DFT results

Stillinger-Weber (force field) run on Cd4 S3 Te1 (Cm) finished: bulk modulus = 56 GPa
r2SCAN run on HfCo4As2 (P42/mnm) (remark: doubtful) finished: bulk modulus = 178 GPa
PBEsol run on LiIn2BiSeS (Imm2) finished: bulk modulus = 33 GPa
r2SCAN run on Bi1 O8 V2 Y1 (I4̄m2) finished: bulk modulus = 133 GPa
PBEsol run on Mg2Nb2O7 (C2/m) finished: bulk modulus = 107 GPa
PET-MAD-S 1.6 (machine-learned potential) run on Au2 Bi1 Cu2 Sn3 (P3m1) finished: bulk modulus = 83 GPa
PET-OMAD-S (machine-learned potential) run on As1 Ir1 Te1 (P2₁/c) finished: bulk modulus = 134 GPa
PBEsol run on Ni2 Sb1 Sn2 (P2₁/m) finished: bulk modulus = 100 GPa
PBEsol run on Hf2 Ir1 Mn3 Ti2 (Pmmm) finished: bulk modulus = 193 GPa
PET-OMat-S+D3(BJ) (machine-learned potential) run on Be3 S1 Se2 (C2/m) finished: bulk modulus = 38 GPa
HSE06 run on La1 Ni2 O5 Y1 (Pm) finished: bulk modulus = 151 GPa
PBEsol run on Al1 In1 Te3 (P2₁/c) finished: bulk modulus = 23 GPa
r²SCAN+D3(BJ) run on HfZr3Se8 (R-3m) finished: bulk modulus = 33 GPa
PET-MAD-S 1.6 (machine-learned potential) run on AuAg2SiSe4 (I-42m) finished: bulk modulus = 54 GPa
MACE-MPA-0 (machine-learned potential) run on Co2 Ga3 Sc1 (Cmcm) finished: bulk modulus = 111 GPa
SevenNet-l3i5+D3(BJ) (machine-learned potential) run on Gd1 O12 Sc4 Y3 (Pm) finished: bulk modulus = 165 GPa
PBEsol run on C4 Mo3 W1 (Pmn2₁) finished: bulk modulus = 382 GPa
PET-OMat-S (machine-learned potential) run on Al2 B2 Mn3 (Cmmm) finished: bulk modulus = 149 GPa
PET-OMAD-S (machine-learned potential) run on Ag2 S1 Se2 Si1 (Cmc2₁) finished: bulk modulus = 54 GPa
r²SCAN+rVV10 run on Mn1 Sb1 Te1 (P3m1) finished: bulk modulus = 32 GPa
PET-MAD-S 1.6+D3(BJ) (machine-learned potential) run on Se1 Te1 Zn2 (I4̄2d) finished: bulk modulus = 55 GPa
vdW-DF-cx run on Br2 Cl4 Cs1 Nb1 Rb1 (I4̄m2) finished: bulk modulus = 19 GPa
HSE06 run on Hf3GaN2 (P63/mmc) finished: bulk modulus = 197 GPa
PBEsol run on Mg4 Zn5 Zr1 (P4/mmm) finished: bulk modulus = 66 GPa
HSE06 run on Br2 Ca3 Cl1 P1 (P4/mmm) finished: bulk modulus = 40 GPa
EAM (force field) run on W4Mo4CoNi (P1) finished: bulk modulus = 239 GPa
PBEsol run on Ti₂Cr₂AlC₃ MAX phase finished: bulk modulus = 178 GPa
MACE-MPA-0 (machine-learned potential) run on Ca1 Nb1 O8 Ta2 (Cm) finished: bulk modulus = 129 GPa
PET-OMat-S (machine-learned potential) run on Hf4NiAl (P4/mcc) finished: bulk modulus = 112 GPa
r²SCAN+D3(BJ) run on Se8 Ta1 Ti1 Zr2 (P2/m) finished: bulk modulus = 37 GPa
PBEsol run on TiVO4 (C2/m) finished: bulk modulus = 184 GPa
PBEsol run on Ag1 Cu1 In2 Te4 (I4̄2m) finished: bulk modulus = 48 GPa